First-principles data

Crystal	Case	Functional	Remark	Result
Os lattice-matched in-plane to an Al(100) substrate	3 ML	r2SCAN+rVV10	-	work function 5.14 eV; shortest distance from the first layer to substrate Al 2.60 Å; magnitude of the top layer's Hirshfeld spin moment per atom 0.65 μB; top layer's d-band centre relative to the Fermi level -1.42 eV
O adlayer on the Si-terminated Mo3Si(110) surface	in-plane cell area 1.35 nm²	rev-vdW-DF2	-	work function (0.7 per nm²) 4.80 eV; mean Bader charge per adsorbate (0.7 per nm²) -1.35 e
CN adsorbed on Co/Si-terminated CoSi(100)	in-plane cell area 1.17 nm²	rev-vdW-DF2	the surface itself rearranges; at best metastable in rev-vdW-DF2	work function (12.8 per nm²) 8.61 eV; mean Bader charge per adsorbate (12.8 per nm²) -0.90 e
isolated K atom on defective free-standing ML 1T-TiS2 (one V_S, upper S sublayer)	deposited from above, final relaxed position, 47 atoms in the periodic sheet	r2SCAN+rVV10	-	work function (on the atom's side) 4.25 eV
Mg single atom on defective free-standing graphene with one C vacancy	initial adsorption site, periodic layer of 71 atoms per supercell	r2SCAN+rVV10	-	work function (on the atom's side) 3.64 eV
lone Ti atom on a free-standing graphene sheet with a 555777-type double vacancy	initial adsorption site, periodic layer of 70 atoms per supercell	r2SCAN+rVV10	-	work function (on the atom's side) 3.59 eV
Al adatom layer on Al-terminated NiAl(100)	in-plane cell area 1.0 nm²	rev-vdW-DF2	lies above a mixture of thinner and denser layers in rev-vdW-DF2	work function (10.0 per nm²) 4.51 eV; mean Bader charge per adsorbate (10.0 per nm²) 0.01 e
Ru adlayer on the Al-terminated RuAl(100) surface	in-plane cell area 1.07 nm²	rev-vdW-DF2	lies above a mixture of thinner and denser layers in rev-vdW-DF2	work function (3.7 per nm²) 4.24 eV; mean Bader charge per adsorbate (3.7 per nm²) -1.20 e; work function (5.6 per nm²) 4.43 eV; mean Bader charge per adsorbate (5.6 per nm²) -1.09 e; work function (7.4 per nm²) 4.52 eV; mean Bader charge per adsorbate (7.4 per nm²) -1.05 e